Simulation summary

HSE06 + one-dimensional multiphonon theory gives an Os$_{Sn}$ center in cassiterite (tin dioxide) (net spin moment: 3 μB for charge +1, 2 μB for charge 0) (remark: such values missed their lab check badly, and real capture can be far faster) a direct multiphonon electron capture cross-section at room temperature, charge state +1 of 1.1e-14 cm², a direct multiphonon electron capture cross-section at 150 K, charge state +1 of 2.3e-14 cm², a direct multiphonon electron capture cross-section at 450 K, charge state +1 of 6.6e-15 cm², a C$_{n}$ (300 K, direct multiphonon capture, defect charge q = +1 before capture) of 2.7e-07 cm³/s and an E$_{a}$ of the electron capture cross section around 300 K, defect initially in charge state +1 of -0.03 eV.
DFT-r2SCAN predicts that a P$_{i}$ center in Ni$_{3}$Si (trinickel silicide) (Pm$\bar{3}$m, no. 221) (energetically preferred site, P with 6 Ni and 2 Si neighbors) has a lowest of the three local vibrational mode energies of P (host atoms fixed) of 42 meV, a P vibrational energy ħω (middle of three modes, frozen host lattice) of 49 meV and a highest vibrational mode energy ħω of P (host atoms fixed) of 63 meV.
HSE06 on r2SCAN geometries gives an O atom (neighbours Ga at 1.84 Å (which has 4 O), Ga at 1.84 Å (3 O), Zn at 1.89 Å (4 O); 2.61 Å from the defect) at an O vacancy holding one H (charge -1; as H on metal; the missing O was bonded to 3 Ga; nearest metals Ga at 1.8 Å, Ga at 1.8 Å, Ga at 1.9 Å, Zn at 3.6 Å and Ga at 3.6 Å) in amorphous GaZnO_x (Ga/Zn = 5/1) (remark: such values missed their lab check; a learned potential made the glass; metals trap two of the electrons) a ¹⁷O NMR quadrupolar coupling parameter C_Q of 4.59 MHz and an EFG tensor asymmetry of 0.58.
PBE0-D3(BJ)/SMD//B3LYP-D4 gives the reaction of Si(OSiH$_{3}$)(SiH$_{3}$)$_{2}$-H with water, assisted by H$_{3}$PO$_{4}$, in aqueous solution that breaks the Si-H bond (a cluster representing silicon's native oxide) (associative attack at 1 molar etchant, with 3 more water molecules included explicitly) (remark: this method missed its lab check) a Gibbs energy of activation at 25 °C taken as the largest increase from the reactants or any preceding minimum of 92.4 kJ/mol and a log10(k$_{Eyring}$/s⁻¹) per bond at 25 °C with 1 mol/L etchant of -3.4.